Crystal; Symmetry; Case; Method; Remark; ⁷⁵As isotropic hfcc [MHz]; b(⁷⁵As) (anisotropic hf term, A∥ = a + 2b) [MHz]
zinc blende GaAs; No. 216; Ag incorporated on the Ga sublattice (Ag_Ga), charge -1, spin 1/2, about C1 symmetry, nucleus: As with 4 Ga at 2.46 to 2.47 Å, 3.96 Å from the atom with the most spin; PBEsol on HSE06 geometries; "sensitive to the k-mesh; the isotropic part lacks core polarization; in a test radical the isotropic part was over 25% off the all-electron value"; 20.7; 15.5
diamond-cubic Ge; Fd-3m; As on Ge's site next to a vacancy of Ge, at the measured lattice, charge -2, spin 1/2, about Cs symmetry, nucleus: As with 3 Ge at 2.47 to 2.48 Å, part of the defect, 3.52 Å from the atom with the most spin; HSE06; "probably depends on the cell's size; sensitive to the k-mesh; the isotropic part lacks core polarization; in a test radical the isotropic part was over 25% off the all-electron value"; -11.2; 0.43